First-principles data

We ran LDA on the point defect $\mathrm{Si_{P}}$ (site 3 of 3) in Al$_{4}$NP$_{3}$ [R3m, rhombohedral] (1/12 substitution) (remark: doubtful: it includes the strain energy of another functional's geometry) and found that its energy of substitution is 2.47 eV.

When ScHCl [R-3m] is calculated with r²SCAN+D3(BJ), the length of lattice vector a is 3.468 Å and the lattice constant c is 26.32 Å.

We ran HSE06 on As$_{5}$Ga$_{5}$In$_{2}$P$_{2}$ [Imm2, orthorhombic] and found that its calculated widest band gap in the vicinity of the Fermi level is 1.196 eV and its calculated electronic gap between occupied and empty levels is 1.196 eV.

When the (11$\bar{2}$0) surface of Pt$_{2}$SiSr [P6$_{2}$22, hexagonal] (4.1 Å thin film) is calculated with r²SCAN+SOC, the average DOS within approximately ±0.2 eV of the Fermi level is 0.357 states/eV per atom.

When a sheet of Ti2Te2P [R-3m] (1 layer) is calculated with PET-OMAD-S (machine-learned potential) (remark: doubtful: it includes the strain energy of another functional's geometry), the ΔE$_{f}$ is -0.95 eV per atom.

We ran LDA on CoIn$_{2}$Ti$_{6}$ [P$\bar{6}$2m, hexagonal] and found that its average DOS within approximately ±0.4 eV of the Fermi level is 1.339 states/eV per atom.

We ran r2SCAN on N substituting for C (site 1 of 2) in W4C3Si [P63/mmc] (16.7% N) and found that its average DOS within approximately ±0.4 eV of the Fermi level is 0.513 states/eV per atom.

We ran PBEsol on Si substituting for Bi in RbLi2BiCl6 [R-3] (1 in 4) and found that its total magnetic moment per cell is 1 μ_B and its maximum site-projected spin moment is 0.344 μ_B.